Computed values

GaAl2Sb3 (Imm2, orthorhombic) | DFT (PBEsol) | volume 29.1 Å³/atom
Mn2Ag4GaSi (R-3m, rhombohedral) | SevenNet-l3i5 (machine-learned potential) | volume 16.6 Å³/atom
Ti3Co3GeSi2 (P-6, hexagonal) | MACE-MPA-0 (machine-learned potential) | volume 13.2 Å³/atom
B2NP (P-3m1) | rev-vdW-DF2 | electronic density of states near the Fermi level (within about 0.2 eV) 0.286 states/eV per atom | average v_F 9.627 10⁵ m/s